DFT results

crystal, space group, theory, result
Sc2Ni2Si, "C2/c, no. 15", MACE-MPA-0 (machine-learned potential), shear modulus (Hill average) 41.29 GPa; Young's modulus (Hill average) 110.2 GPa; Poisson's ratio (Hill average) 0.335; longitudinal speed of sound in a polycrystal 5.714 km/s; transverse speed of sound in a polycrystal 2.850 km/s; elastic Debye temperature 382.8 K
IrNi5, "Amm2, no. 38", PET-OMat-S (machine-learned potential), shear modulus (Hill average) 78.38 GPa; Young's modulus (Hill average) 209.7 GPa; Poisson's ratio (Hill average) 0.338; longitudinal speed of sound in a polycrystal 5.249 km/s; transverse speed of sound in a polycrystal 2.598 km/s; elastic Debye temperature 383.8 K
LaTlInBiSe4, "P2/m, no. 10", GGA-PBEsol, shear modulus (Hill average) 19.82 GPa; Young's modulus (Hill average) 50.99 GPa; highest zone-centre vibration of the computed cell 153.9 cm⁻¹; energy of mixing from LaIn2BiSe4 and LaTl2BiSe4 in the P2/m structure 6.769 meV/atom; Poisson's ratio (Hill average) 0.286; longitudinal speed of sound in a polycrystal 3.101 km/s
MgCuAgZn6, "Cm, no. 8", PET-OMat-S (machine-learned potential), shear modulus (Hill average) 15.80 GPa; Young's modulus (Hill average) 44.21 GPa; highest zone-centre vibration of the computed cell 252.6 cm⁻¹; Poisson's ratio (Hill average) 0.399; longitudinal speed of sound in a polycrystal 3.642 km/s; transverse speed of sound in a polycrystal 1.493 km/s